K2Sn(AsO4)2 (P-3) by r2SCAN -> computed band gap 3.88 eV
Ba3NaO2 (#63) by r²SCAN+rVV10 -> field gradient Vzz (Na) -0.30 ×10²¹ V/m², field gradient's asymmetry (Na) 0.05, quadrupole coupling size (Na) 0.746 MHz, highest NQR line (Na) 0.373 MHz, field gradient Vzz (O) -1.20 ×10²¹ V/m², field gradient's asymmetry (O) 0.40